First-principles data

DFT-r2SCAN predicts that an Au atom occupying a Hg lattice site ($\mathrm{Au_{Hg}}$) (site 3 of 4) in CdHg$_{2}$Te$_{3}$ [P3m1, No. 156] (1 in 12) has an a-axis lattice constant of 4.631 Å, a c-axis length of 22.62 Å, an avg. dopant–NN distance (4 neighbors) of 2.728 Å and a ΔV/V (per-atom volumes) of -1.259 %.
DFT-r2SCAN predicts that Hf3Zr6N [Cmc21] has an a-axis lattice constant of 9.723 Å, a b lattice parameter of 16.95 Å, a c-axis length of 5.141 Å, a calculated density of 8.601 g cm⁻³, a mean nearest-neighbour (NN) spacing of 2.517 Å and a shortest interatomic distance of 2.210 Å.
DFT-r2SCAN predicts that Ti2Ge [I4/mcm] has an average DOS within approximately ±0.4 eV of the Fermi level of 0.591 states/eV per atom.
DFT-PBEsol gives a neutral Mn vacancy in CeMnSi [P4/nmm] (24-atom cell, from the pure elements) a formation energy of 1.39 eV.
DFT-r2SCAN gives a K atom occupying a Ba lattice site ($\mathrm{K_{Ba}}$) (12-fold site) in Ba$_{8}$Sr$_{6}$Ir [R$\bar{3}$, No. 148] (1 in 16) an a-axis lattice constant of 11.80 Å, a c-axis length of 21.88 Å, an avg. dopant–NN distance (12 neighbors) of 4.500 Å and a ΔV/V (per-atom volumes) of 0.274 %.
DFT-r2SCAN gives a (110)-oriented Mn$_{4}$FeNi$_{5}$ surface [P4/mmm, No. 123] (7.7 Å film) an average DOS within approximately ±0.2 eV of the Fermi level of 0.584 states/eV per atom, a spin polarisation near the Fermi level of -40.11 % and a highest spin magnetic moment among all atomic sites of 4.111 μB.
DFT-r2SCAN predicts that a (11$\bar{2}$0)-oriented ZrCuSn surface [P6$_{3}$mc, No. 186] (8.8 Å film) has a mean nearest-neighbour (NN) spacing of 2.651 Å, a film thickness measured between the outermost atomic centers of 7.068 Å and a shortest interatomic distance of 2.566 Å.
DFT-PBEsol gives Pu2C3-type gadolinium sesquicarbide an average DOS within approximately ±0.4 eV of the Fermi level of 0.579 states/eV per atom, a spin polarisation near the Fermi level of -44.96 % and a highest spin magnetic moment among all atomic sites of 6.877 μB.
DFT-HSE06 gives a Sc atom occupying a Zr lattice site ($\mathrm{Sc_{Zr}}$) in Zr$_{2}$Pd$_{9}$Ge [P4/mmm, No. 123] (1 in 4) (remark: doubtful: the average over energy may be far from the value at the Fermi level itself, and can even change the other way) an average DOS within approximately ±0.4 eV of the Fermi level of 0.142 states/eV per atom.
DFT-HSE06 predicts that a Ni atom occupying a Zn lattice site ($\mathrm{Ni_{Zn}}$) in Zr$_{3}$RuZn$_{2}$ [P$\bar{3}$m1, No. 164] (1 in 12) has a calculated energy gap between occupied and unoccupied states of 0.000 eV.
DFT (LDA) gives a (11$\bar{2}$0)-oriented Ra$_{2}$AsI surface [R$\bar{3}$m, No. 166] (9.8 Å film) (remark: doubtful: it includes the strain energy of another functional's geometry) a γ$_{surf}$ of 0.52 J m⁻².
PET-MAD-S 1.6 (machine-learned potential) gives a (001)-oriented Zr$_{2}$In surface [C2/m, No. 12] (20.7 Å film) a γ$_{surf}$ of 1.57 J m⁻².